Computed values

[r2SCAN+U] FeSbO4 [P21/c]: shear modulus = 105 GPa, Young's modulus (Y) = 268 GPa
[r2SCAN+rVV10] TeS2 [C2]: shear modulus = 11 GPa, Young's modulus (Y) = 27 GPa
[r2SCAN+rVV10] Cs4CuGaTe4 [P-1]: shear modulus = 5 GPa, Young's modulus (Y) = 14 GPa
[r2SCAN+rVV10] chalcopyrite ZnSnP2 [I-42d]: shear modulus = 44 GPa, Young's modulus (Y) = 110 GPa
[r2SCAN] FeBe4Al [F-43m]: shear modulus = 151 GPa, Young's modulus (Y) = 332 GPa
[r2SCAN+U+rVV10] Cu2O(SeO4) [C2/c]: shear modulus = 38 GPa, Young's modulus (Y) = 101 GPa
[r2SCAN] NaBaBO3 [C2/m]: shear modulus = 30 GPa, Young's modulus (Y) = 78 GPa
[r2SCAN+rVV10] HgMn4Te4 [I4/mmm]: shear modulus = 12 GPa, Young's modulus (Y) = 29 GPa
[PBEsol] Mo2Re2H3 [Pbam]: shear modulus = 203 GPa, Young's modulus (Y) = 504 GPa
[r2SCAN] BaRuF5 [P212121]: shear modulus = 19 GPa, Young's modulus (Y) = 50 GPa
[r2SCAN] Ti2Se [Pnma]: shear modulus = 75 GPa, Young's modulus (Y) = 189 GPa
[r2SCAN] Hf3Co4Ru2Sn3 [I4/mmm]: shear modulus = 97 GPa, Young's modulus (Y) = 246 GPa